{"formula": "RhScZn4", "sg": "F-43m, #216", "case": "neutral Sc antisite on the Rh site, 24 atoms per supercell", "xc": "optB86b-vdW", "calculated gap between filled and empty levels [eV]": 0.000}
{"formula": "PdPtSe2Te2", "sg": "P2_1/c, #14", "case": "P atom occupying a Se lattice site, sublattice concentration 1/8", "xc": "HSE", "calculated gap between filled and empty levels [eV]": 0.000}
{"formula": "As3In7P3Sb", "sg": "Imm2, #44", "case": "Te atom occupying a P lattice site (site 2 of 3), sublattice concentration 1/6", "xc": "SCAN+rVV10", "calculated gap between filled and empty levels [eV]": 0.000}
{"formula": "Si3Sn", "sg": "P-4m2, #115", "case": "Al atom occupying a Sn lattice site (site 2 of 2), Al doping level: 8.33%", "xc": "LDA", "calculated gap between filled and empty levels [eV]": 0.000}